DFT results

bare Ru(0001), reaction [C2H3O2]* + CoCp(CO)2 → [C2H3O2]Co(C5H5)(CO)* + CO (CoCp(CO)2 = dicarbonyl(cyclopentadienyl)cobalt) at a full inhibitor layer of acetic acid (bound by AcOH → C2H3O2* + ½ H2; 7.6 per nm²), 1.57 nm² cell; r2SCAN+rVV10 (remark: its electronic state is in doubt); TS bond length of the reacting Co–O pair 1.96 Å; TS bond length of the reacting Co–C pair 2.31 Å